Calculated properties

[DFT-PBEsol] HfVF6 in Fm-3m, No. 225: frequency of the lowest Γ-point optical mode (negative values denote imaginary frequencies) = 31.44 1/cm
[DFT-PBEsol] Mg5HgO6 in P4/mmm: frequency of the lowest Γ-point optical mode (negative values denote imaginary frequencies) = -132.0 1/cm
[DFT (LDA)] Ca6Te2Se3 in C2/m, No. 12: frequency of the lowest Γ-point optical mode (negative values denote imaginary frequencies) = 70.55 1/cm
[DFT-PBEsol] BeZnSe2 in Pmc21, No. 26: frequency of the lowest Γ-point optical mode (negative values denote imaginary frequencies) = 60.08 1/cm, mean phonon thermal conductivity κ_ph at a temperature of 300 K = 18.50 W/(m K), isotropic average of the lattice thermal conductivity tensor at 300 K in the absence of isotopic disorder = 20.12 W/(m K)
[r2SCAN+D3(BJ)] AcScTeO6 in P312, No. 149: frequency of the lowest Γ-point optical mode (negative values denote imaginary frequencies) = 90.70 1/cm, ε_∞ (isotropic average) = 3.613, static refractive index n(0) averaged over directions = 1.901, refractive index difference n_e − n_o = -0.097
[DFT (LDA)] CsGaPH in P3m1: frequency of the lowest Γ-point optical mode (negative values denote imaginary frequencies) = 76.10 1/cm, ε_∞ (isotropic average) = 7.471, static refractive index n(0) averaged over directions = 2.733
[DFT (LDA)] CaYSe2 in P4/mmm, No. 123: frequency of the lowest Γ-point optical mode (negative values denote imaginary frequencies) = 88.13 1/cm
[hybrid DFT (HSE06)] ordered IrAsSe0.75S0.25 in R3, No. 146: frequency of the lowest Γ-point optical mode (negative values denote imaginary frequencies) = 123.0 1/cm